Computed values

H-covered diamond(001)-2×1, neutral N atom on C's site, 1.01 nm² cell by rev-vdW-DF2//r2SCAN+rVV10 (remark: r2SCAN+rVV10 missed its lab check; a carrier lies partly on the slab's underside; includes a rearrangement of the surface) -> E_seg, 9th → 2nd layer (negative if favorable) -0.43 eV, segregation energy from layer 9 to layer 3 (between dimer rows), negative if favorable -0.08 eV, E_seg, 9th → 3rd layer, under a dimer row (negative if favorable) -0.77 eV, segregation energy from layer 9 to layer 4 (between dimer rows), negative if favorable -0.21 eV
clean Sb-terminated Si(001)-(2×1), neutral Sb atom on Si's site, 2.36 nm² cell by rev-vdW-DF2//r2SCAN+rVV10 (remark: r2SCAN+rVV10 missed its lab check) -> E_seg, 9th → 2nd layer (negative if favorable) -0.24 eV, segregation energy from layer 9 to layer 3 (between dimer rows), negative if favorable -0.06 eV, segregation energy from layer 9 to layer 4 (between dimer rows), negative if favorable -0.07 eV, E_seg(9→4), site below a dimer row, negative = favourable 0.08 eV, segregation energy from layer 9 to layer 6, negative if favorable -0.01 eV
clean Si(001)-2×1, with its top layer of Sb, neutral P atom on Si's site, 2.36 nm² cell by r2SCAN+rVV10 (remark: this method missed its lab check) -> E_seg, 9th → 2nd layer (negative if favorable) 0.07 eV, segregation energy from layer 9 to layer 3 (between dimer rows), negative if favorable 0.20 eV, segregation energy from layer 9 to layer 4 (between dimer rows), negative if favorable 0.14 eV, E_seg(9→4), site below a dimer row, negative = favourable -0.09 eV, segregation energy from layer 9 to layer 6, negative if favorable 0.00 eV
H-covered diamond(001)-2×1, neutral P atom on C's site, 1.01 nm² cell by r2SCAN+rVV10 (remark: this method missed its lab check; a carrier lies partly on the slab's underside; its electronic state is in doubt) -> E_seg, 9th → 2nd layer (negative if favorable) -2.27 eV, segregation energy from layer 9 to layer 3 (between dimer rows), negative if favorable -1.57 eV, E_seg, 9th → 3rd layer, under a dimer row (negative if favorable) 0.25 eV, segregation energy from layer 9 to layer 4 (between dimer rows), negative if favorable -0.85 eV, E_seg(9→4), site below a dimer row, negative = favourable 0.44 eV, segregation energy from layer 9 to layer 6, negative if favorable -0.03 eV
clean Si(001)-2×1, with its top layer of Sb, neutral Ga atom on Si's site, 2.36 nm² cell by HSE06-D3(BJ)//r2SCAN+rVV10 (remark: r2SCAN+rVV10 missed its lab check; its electronic state is in doubt) -> E_seg, 9th → 2nd layer (negative if favorable) -0.43 eV, segregation energy from layer 9 to layer 3 (between dimer rows), negative if favorable -0.24 eV, segregation energy from layer 9 to layer 4 (between dimer rows), negative if favorable -0.14 eV, E_seg(9→4), site below a dimer row, negative = favourable 0.03 eV, segregation energy from layer 9 to layer 6, negative if favorable -0.03 eV
clean Si(001)-2×1, with its top layer of P, neutral Sn atom on Si's site, 2.36 nm² cell by HSE06-D3(BJ)//r2SCAN+rVV10 (remark: r2SCAN+rVV10 missed its lab check) -> segregation energy from the ninth atomic layer to the second atomic layer (negative if favourable) -0.55 eV, segregation energy from the ninth atomic layer to the third atomic layer (between the dimer rows) (negative if favourable) -0.49 eV, segregation energy from the ninth atomic layer to the fourth atomic layer (between the dimer rows) (negative if favourable) -0.34 eV, segregation energy from the ninth atomic layer to the fourth atomic layer (under a dimer row) (negative if favourable) 0.29 eV, segregation energy from the ninth atomic layer to the sixth atomic layer (negative if favourable) -0.01 eV